Computed values

DFT (PBEsol) run on Mn4STe3 in R3m, in the Zn4STe3 lattice finished: total magnetic moment per atom = 2.27 Bohr magnetons per atom
HSE06 hybrid DFT run on Fe3Ga in Immm, +2% [010] uniaxial strain, lateral dimensions fixed finished: total magnetic moment per atom = 2.19 Bohr magnetons per atom